Computed values

- a-InGaZnO₄ obtained at a quenching rate of 270 K ps⁻¹, Zn atom (neighbours O at 1.89, 1.97 and 1.99 Å; H at 1.66 Å; nearest metal Zn at 2.84 Å; 1.66 Å from the defect) at an O vacancy holding one H (charge +1; as H on metal; the missing O was bonded to 2 In and 2 Zn; nearest metals Zn at 1.8 Å, Zn at 1.8 Å, In at 2.6 Å, In at 2.7 Å and Ga at 2.8 Å): r2SCAN ΔSCF (remark: not checked against measurements; a learned potential made the glass; without the cell's charged background, about 0.2 eV higher per unit of positive charge) zinc 2p core-level binding energy minus its mean value in the film without defects -0.16 eV